TiNiSi4 in R-3m, (11-20) surface, 7.3 Å film by PBEsol => near-Fermi-level density of states (DOS, window half-width ≈ 0.2 eV) 0.486 states/eV per atom
Ga2TeSe in P3m1, neutral gallium-on-tellurium antisite (GaTe) (site 2 of 2), supercell size: 32 atoms by PBE+D3(BJ) => calculated E_LUMO − E_HOMO 0.000 eV
Li3Sb (lithium antimonide) in P6_3/mmc, (11-20) slab, 11.4 Å thick film by PET-OMat-S (machine-learned potential) => surface energy γ 0.53 J/m^2
body-centered cubic tantalum metal(001) slab, 6.6 Å thick film by PBE (remark: doubtful: it includes the strain energy of another functional's geometry) => surface energy γ 2.80 J/m^2 [lab value: Ta (Im-3m): mean surface energy = 2.5 J/m² (solid at melting point)]
NiSi (nickel monosilicide), (100)-oriented slab, approx. thickness 8 Å, Al instead of the outermost Si by PBE => calculated band gap E_g 0.00 eV
CdZn2Se3 in P3m1 by LDA => formation energy -0.61 eV/atom
YScN2(100) slab in P4/nmm, 8.4 Å thick film by HSE06 => ionization energy 3.23 eV
Ag2AlIn in Pmm2 by PBE => V/N 19.3 Å^3/atom